Compound & Space group & System & Method & Density of electronic states g(E) within roughly 0.2 eV on either side of the Fermi level [states/eV per atom] \\
\hline
ZrTiIr6 & Fm-3m & -1.6% uniaxial strain along [001] & revTPSS & 0.717 \\